Computed values

At the level of a mean-field microkinetic model on r2SCAN+rVV10//rev-vdW-DF2 (worse than guessing on published processes), thermal atomic layer deposition of Ir by sequential exposure of Ir(100) to (η⁵-C₅H₅)Ir(η⁴-C₄H₆) and H2O (doses: 10 Pa for 2 s then 100 Pa for 10 s, with 5 s purges) (remark: this model missed its lab check; the model has no sink for the precursor's carbon, so any that stays limits growth; no sign that the precursor is stable) shows a highest temperature of the ALD window (scanned from 50 to 400 °C) of 400 °C.